Compound	Case	Functional	Remark	Migration barrier of the pair of substitutional Mo and a vacancy on Rh sites (along [-101]) [eV]	Migration barrier of the pair of substitutional Mo and a vacancy on Rh sites (along [1-21]) [eV]
boundary diffusion of Mo along the commensurate (coincidence) Rh(111)/3C-SiC(111) interface, Si termination	domain-matched at 4:3 surface unit cells, 30° twist, SiC carrying strains of 0.7% and 0.7%	DFT-PBEsol	the same calculation in r2SCAN missed its lab check; an idealized interface	2.29	2.29